When Os incorporated on the Ti sublattice (Os_Ti) in antiferrodistortive SrTiO3 (total spin moment of 1 μB in the -1 charge state and 0 μB in the -2 charge state) is calculated with DD-r2SCAN (remark: depends on the cell's size; may include a distortion of the host itself; such values missed their lab check), the vertical photoionization energy (electron release from charge -2) is 1.01 eV and the vertical emission energy if radiative (hole capture at charge -2) is 2.74 eV.
When an O atom (bonded to 3 In; 3.90 Å from the defect) at interstitial H (charge -1; as a hydroxyl; nearest metals In at 2.5 Å, In at 2.6 Å, In at 2.7 Å, In at 2.7 Å and In at 3.0 Å) in amorphous In-Ga-Zn oxide (In:Ga:Zn = 10:1:1) is calculated with r²SCAN (remark: such values missed their lab check; a learned potential made the glass; it may ionize in a larger cell; metals trap two of the electrons, and in HSE06 such forms are almost never as stable as charge +1; includes a lasting rearrangement of the glass), the quadrupole coupling C_Q of ¹⁷O is 5.17 MHz and the field-gradient asymmetry η is 0.66.